transition-state theory with Eckart tunneling on ωB97M-V//ωB97X-D3(BJ) gives the gas-phase abstraction Al(CH3CH(CH3)O)(CH3)2 + Cl → Al(CH3CH(CH3)O)(CH2)(CH3) + HCl (remark: overstated, as the saddle lies below the reactants; the pair may be trapped as a complex) a log10 of the reaction probability per collision (100 °C, high-pressure limit) of -0.1, a log10 of the reaction probability per collision (200 °C, high-pressure limit) of -0.5, a log10 of the reaction probability per collision (300 °C, high-pressure limit) of -0.9 and a log10 of the reaction probability per collision (400 °C, high-pressure limit) of -1.2.

transition-state theory with Eckart tunneling on ωB97M-V//ωB97X-D3(BJ) predicts that the gas-phase protolysis ReF6 + (CH3)2NNH2 → Re(CH3N(CH3)NH)F5 + HF (remark: this method missed its lab check on rates; overstated, as the saddle lies below the reactants; strong spin-orbit coupling is left out) has a log10 of the reaction probability per collision (100 °C, high-pressure limit) of -4.2, a log10 of the reaction probability per collision (200 °C, high-pressure limit) of -4.8, a log10 of the reaction probability per collision (300 °C, high-pressure limit) of -5.1 and a log10 of the reaction probability per collision (400 °C, high-pressure limit) of -5.3.

transition-state theory with Eckart tunneling on ωB97M-V//ωB97X-D3(BJ) gives the gas-phase protolysis GeH2I2 + HI → GeHI3 + H2 (remark: this method missed its lab check on rates) a log10 of the reaction probability per collision (100 °C, high-pressure limit) of -27.2, a log10 of the reaction probability per collision (200 °C, high-pressure limit) of -22.2, a log10 of the reaction probability per collision (300 °C, high-pressure limit) of -18.9 and a log10 of the reaction probability per collision (400 °C, high-pressure limit) of -16.6.

transition-state theory with Eckart tunneling on ωB97M-V//ωB97X-D3(BJ) gives the gas-phase protolysis Ta(CH3)3Cl2 + HBr → Ta(CH3)3BrCl + HCl (remark: this method missed its lab check on rates) a log10 of the reaction probability per collision (100 °C, high-pressure limit) of -12.1, a log10 of the reaction probability per collision (200 °C, high-pressure limit) of -10.4, a log10 of the reaction probability per collision (300 °C, high-pressure limit) of -9.3 and a log10 of the reaction probability per collision (400 °C, high-pressure limit) of -8.4.

transition-state theory with Eckart tunneling on ωB97M-V//ωB97X-D3(BJ) gives the gas-phase formation of SiCl2(OH)2 and HCl from SiCl3OH and H2O by protonolysis (remark: this method missed its lab check on rates; part of the path wasn't followed, so the barrier may be higher) a log10 of the reaction probability per collision (100 °C, high-pressure limit) of -14.5, a log10 of the reaction probability per collision (200 °C, high-pressure limit) of -12.6, a log10 of the reaction probability per collision (300 °C, high-pressure limit) of -11.3 and a log10 of the reaction probability per collision (400 °C, high-pressure limit) of -10.3.

transition-state theory with Eckart tunneling on ωB97M-V//ωB97X-D3(BJ) (ωB97X-V for some structures) gives the gas-phase addition MoO2(acac)2 + SiH4 → Mo(SiH3O)(acac)2(OH) (acac: acetylacetonate) (remark: not checked against measurements; needs a change of spin, so may be far slower; may be far slower at low pressure; a path in another spin may be far faster) a log10 of the reaction probability per collision (100 °C, singlet path, high-pressure limit) of -23.8, a log10 of the reaction probability per collision (200 °C, singlet path, high-pressure limit) of -19.9, a log10 of the reaction probability per collision (300 °C, singlet path, high-pressure limit) of -17.3 and a log10 of the reaction probability per collision (400 °C, singlet path, high-pressure limit) of -15.4.

transition-state theory with Eckart tunneling on ωB97M-V//ωB97X-D3(BJ) gives the ligand redistribution In(CH3)3(g) + SiF4(g) → In(CH3)2F(g) + SiF3CH3(g) (remark: not checked against measurements) a log10 of the reaction probability per collision (100 °C, high-pressure limit) of -13.7, a log10 of the reaction probability per collision (200 °C, high-pressure limit) of -12.0, a log10 of the reaction probability per collision (300 °C, high-pressure limit) of -10.8 and a log10 of the reaction probability per collision (400 °C, high-pressure limit) of -10.0.

transition-state theory with Eckart tunneling on ωB97M-V//ωB97X-D3(BJ) gives the gas-phase formation of GeH3Cl and HCl from GeH2Cl2 and H2 by protonolysis (remark: this method missed its lab check on rates) a log10 of the reaction probability per collision (100 °C, high-pressure limit) of -32.0, a log10 of the reaction probability per collision (200 °C, high-pressure limit) of -25.9, a log10 of the reaction probability per collision (300 °C, high-pressure limit) of -21.9 and a log10 of the reaction probability per collision (400 °C, high-pressure limit) of -19.1.

transition-state theory with Eckart tunneling on ωB97M-V//ωB97X-D3(BJ) gives the gas-phase oxidative addition of CH3CH2I to Ru(CH2CHCHCH2)(CO)2 to form Ru(CH2CHCHCH2)(C2H5)I(CO)2 (remark: this method missed its lab check on rates; may be far slower at low pressure; backside and radical paths weren't searched) a log10 of the reaction probability per collision (100 °C, high-pressure limit) of -15.1, a log10 of the reaction probability per collision (200 °C, high-pressure limit) of -13.3, a log10 of the reaction probability per collision (300 °C, high-pressure limit) of -12.1 and a log10 of the reaction probability per collision (400 °C, high-pressure limit) of -11.2.

transition-state theory with Eckart tunneling on ωB97M-V//ωB97X-D3(BJ) predicts that the gas-phase oxidative addition Ir(EtCp)(CO) + CH4 → IrH(EtCp)(CH3)(CO) (remark: this method missed its lab check on rates; needs a change of spin, so may be far slower; may be far slower at low pressure; a path in another spin may be far faster; strong spin-orbit coupling is left out) has a log10 of the reaction probability per collision (100 °C, triplet path, high-pressure limit) of -23.7, a log10 of the reaction probability per collision (200 °C, triplet path, high-pressure limit) of -19.5, a log10 of the reaction probability per collision (300 °C, triplet path, high-pressure limit) of -16.6 and a log10 of the reaction probability per collision (400 °C, triplet path, high-pressure limit) of -14.6.

transition-state theory with Eckart tunneling on ωB97M-V//ωB97X-D3(BJ) gives the protonolysis channel of the gas-phase Ti(CH3)Cl3 + (CH3)3CNH2 reaction leading to Ti((CH3)3CNH)Cl3 + CH4 (remark: this method missed its lab check on rates) a log10 of the reaction probability per collision (100 °C, high-pressure limit) of -15.7, a log10 of the reaction probability per collision (200 °C, high-pressure limit) of -14.0, a log10 of the reaction probability per collision (300 °C, high-pressure limit) of -12.7 and a log10 of the reaction probability per collision (400 °C, high-pressure limit) of -11.8.

transition-state theory with Eckart tunneling on ωB97M-V//ωB97X-D3(BJ) gives the gas-phase formation of GeCl3OCH2CH3 and HCl from GeCl4 and CH3CH2OH by protonolysis (remark: this method missed its lab check on rates) a log10 of the reaction probability per collision (100 °C, high-pressure limit) of -14.0, a log10 of the reaction probability per collision (200 °C, high-pressure limit) of -12.2, a log10 of the reaction probability per collision (300 °C, high-pressure limit) of -11.0 and a log10 of the reaction probability per collision (400 °C, high-pressure limit) of -10.2.

transition-state theory with Eckart tunneling on ωB97M-V//ωB97X-D3(BJ) gives the gas-phase protolysis Ta(CH3)3Cl2 + CH3CH2OH → Ta(CH3CH2O)(CH3)2Cl2 + CH4 (remark: this method missed its lab check on rates) a log10 of the reaction probability per collision (100 °C, high-pressure limit) of -10.1, a log10 of the reaction probability per collision (200 °C, high-pressure limit) of -9.3, a log10 of the reaction probability per collision (300 °C, high-pressure limit) of -8.8 and a log10 of the reaction probability per collision (400 °C, high-pressure limit) of -8.4.

transition-state theory with Eckart tunneling on ωB97M-V//ωB97X-D3(BJ) predicts that the gas-phase oxidative addition RuCl2(CO)2 + CH3CH2I → Ru(C2H5)Cl2I(CO)2 (remark: this method missed its lab check on rates; may be far slower at low pressure; backside and radical paths weren't searched) has a log10 of the reaction probability per collision (100 °C, high-pressure limit) of -10.8, a log10 of the reaction probability per collision (200 °C, high-pressure limit) of -9.8, a log10 of the reaction probability per collision (300 °C, high-pressure limit) of -9.2 and a log10 of the reaction probability per collision (400 °C, high-pressure limit) of -8.7.

transition-state theory with Eckart tunneling on ωB97M-V//ωB97X-D3(BJ) predicts that the gas-phase oxidative addition MoHCp(CO)2 + CH3OH → MoH2(CH3O)Cp(CO)2 (remark: this method missed its lab check on rates; may be far slower at low pressure) has a log10 of the reaction probability per collision (100 °C, high-pressure limit) of -8.0, a log10 of the reaction probability per collision (200 °C, high-pressure limit) of -7.5, a log10 of the reaction probability per collision (300 °C, high-pressure limit) of -7.2 and a log10 of the reaction probability per collision (400 °C, high-pressure limit) of -6.9.

transition-state theory with Eckart tunneling on ωB97M-V//ωB97X-D3(BJ) gives the gas-phase oxidative addition Pt(CH2CHCH2)2 + N2H4 → Pt(CH2CHCH2)2(NH2)2 (remark: this method missed its lab check on rates; spin-contaminated; may be far slower at low pressure) a log10 of the reaction probability per collision (100 °C, high-pressure limit) of -36.1, a log10 of the reaction probability per collision (200 °C, high-pressure limit) of -29.4, a log10 of the reaction probability per collision (300 °C, high-pressure limit) of -25.1 and a log10 of the reaction probability per collision (400 °C, high-pressure limit) of -21.9.